First-principles data

gas-phase ion-pair formation e⁻ + SiMe3(tBu) → SiMe2(tBu)⁺ + CH3⁻ + e⁻ by PBE0-D3(BJ)//ωB97X-D3(BJ) (remark: not checked against measurements) => minimum energy thermochemically required for the reaction at 0 K 9.93 eV
gas-phase dissociative ionization e⁻ + LaCp2 → LaCp + Cp⁺ + 2 e⁻ by PBE0-D3(BJ)//ωB97X-D3(BJ) (remark: not checked against measurements; a ground state's spin is unsure) => minimum energy thermochemically required for the reaction at 0 K 12.42 eV
the gas-phase dissociative ionization e⁻ + In(allyl)3 → In(allyl)2 + allyl⁺ + 2 e⁻ by ωB97M-V//ωB97X-D3(BJ) (remark: not checked against measurements) => minimum energy thermochemically required for the reaction at 0 K 9.93 eV
dissociative electron attachment to gas-phase (CF3)2CO yielding F⁻ and CF3C(O)CF2, parent molecule: hexafluoroacetone by B2GP-PLYP-D3(BJ)//ωB97X-D3(BJ) (remark: not checked against measurements) => minimum energy thermochemically required for the reaction at 0 K 1.36 eV